Calculated properties

With r²SCAN, we obtain for Bi diffusion via vacancies in orthorhombic IrSi (iridium monosilicide) [Pnma, #62] (on Si's site, paired with a vacancy of Si, axes b < a < c) a Bader charge on Bi at the saddle point of 0.73 e, a m_Bi at the TS of 0 μ_B, a defect relaxation volume in the saddle-point configuration of 10.1 Å³, a shortest Bi-Ir interatomic distance at the saddle point of 2.60 Å and a shortest Bi-Si interatomic distance at the saddle point of 2.83 Å.

With r²SCAN, we obtain for substitutional Bi on the N site in cubic WN (tungsten mononitride) [Pm-3m, #221] a net Bader charge of bismuth of 0.95 e, an atomic magnetic moment of bismuth of 0 μ_B, a V_rel of 18.8 Å³, a shortest bismuth-nitrogen distance of 2.24 Å and a shortest bismuth-tungsten distance of 2.76 Å.

Calculations on a Bi atom (in C6H18BiClSbSi2; bonded to Cl and Sb, and to O of the surface) of the adsorbed product of the step O-BiCl2* + Sb(SiMe3)3 → O-BiCl(Sb(SiMe3)2)* + SiMe3Cl (earlier: BiCl3 binds at O-H and loses Cl as HCl) on α-cristobalite SiO2(101) with 4.9 single silanols per nm² (coverage 0.61 per nm²) with r²SCAN on r²SCAN+rVV10 geometries (remark: the product may have lower forms) yield a Bader charge on Bi in the ground state of 1.36 e.

With r²SCAN, we obtain for substitutional Bi on the Ti site in hexagonal Ti3SiC2 (titanium carbosilicide) [P63/mmc, #194] (the lowest of the inequivalent sites) a net Bader charge of bismuth of 0.70 e, an atomic magnetic moment of bismuth of 0 μ_B, a V_rel of 12.8 Å³, a shortest bismuth-carbon distance of 2.52 Å, a shortest bismuth-silicon distance of 2.89 Å and a shortest bismuth-titanium distance of 3.16 Å.

With r²SCAN, we obtain for substitutional Bi on the N site in cubic HfN (hafnium(III) nitride) [Fm-3m, #225] a net Bader charge of bismuth of -1.36 e, an atomic magnetic moment of bismuth of 0 μ_B, a V_rel of 27.1 Å³, a shortest bismuth-hafnium distance of 2.58 Å and a shortest bismuth-nitrogen distance of 3.25 Å.

With r²SCAN, we obtain for substitutional Bi on the Ti site in orthorhombic TiSi2 (titanium disilicide) [Cmcm, #63] a net Bader charge of bismuth of 0.49 e, an atomic magnetic moment of bismuth of 0 μ_B, a V_rel of 24.4 Å³, a shortest bismuth-silicon distance of 2.74 Å and a shortest bismuth-titanium distance of 3.53 Å.